triclinic C16H11N4O3Re (space group P-1, #2)
functional: r2SCAN+rVV10
electron effective mass m*: 12.00 mₑ

Ba3SbAs (space group P21/c)
functional: HSE
theoretical E_g (direct): 1.20 eV
theoretical band gap with SOC: 1.10 eV
theoretical smallest same-k valence-to-conduction gap with SOC: 1.14 eV

tetragonal Gd1 Rh1 Si2 Tc1 (space group I-4m2, #119)
functional: r²SCAN
intensity reflection coefficient at 450 nm: 45 %
intensity reflection coefficient at 550 nm: 48 %
intensity reflection coefficient at 633 nm: 53 %
intensity reflection coefficient at 650 nm: 52 %

tetragonal Ca1 Rh4 Y3 (space group P4/mmm, #123)
functional: r²SCAN
unscreened free-carrier plasma energy ħω_p: 5.45 eV
lowest plasmon energy: 10.52 eV
LSPR quality factor −ε′/ε″ (λ = 633 nm): 0.61
solar absorptance of an opaque sample: 39 %
luminous transmittance T_lum for a 10 nm thin film: 45 %
hyperbolic bandwidth: 0.00 eV

triclinic C7H10NO5P (space group P-1, #2)
functional: HSE
theoretical band gap: 4.49 eV

tetragonal Co1 Cu1 Ga2 Ir2 Ti2 (space group P-4m2, #115)
functional: r²SCAN
incompressibility: 202 GPa

hexagonal Bi2 Ga1 Hf6 (space group P-62m, #189)
functional: r²SCAN
shear elastic modulus: 56.0 GPa
E: 145 GPa
ν: 0.29
calculated density: 13.1 g/cm3
K: 113 GPa
universal anisotropy factor A_U: 0.14

tetragonal La2 Pt3 Si4 Ti1 (space group P-4m2, #115)
functional: r²SCAN
electric field gradient V_zz at La: 3.69 ×10²¹ V/m²
EFG asymmetry (La): 0.36
magnitude of C_Q(La): 18.4 MHz
highest La NQR frequency: 3.88 MHz
electric field gradient V_zz at Ti: -0.24 ×10²¹ V/m²
EFG asymmetry (Ti): 0.00

triclinic Co3 La5 (space group P-1, #2)
functional: r²SCAN
theoretical band gap: 0.00 eV

tetragonal Pd3 Sb4 Sr2 Ti1 (space group P-4m2, #115)
functional: r²SCAN
incompressibility: 80 GPa

monoclinic Ba2 N4 Re1 Tl1 (space group P2_1/m, #11)
functional: r²SCAN
electron occupation of the 6s subshell per thallium atom: 1.7
VBM-referenced center of mass of the occupied Tl 6s partial DOS: -4.45 eV
electron occupation of the 6p subshell per thallium atom: 1.0
VBM-referenced center of mass of the occupied Tl 6p partial DOS: -2.33 eV
electron occupation of the 5p subshell per barium atom: 5.9
VBM-referenced center of mass of the occupied Ba 5p partial DOS: -11.95 eV

tetragonal Sn1 Y1 Zr1 (space group P4/nmm, #129)
functional: r²SCAN
average imaginary part of the interband relative permittivity (800–2500 nm): 21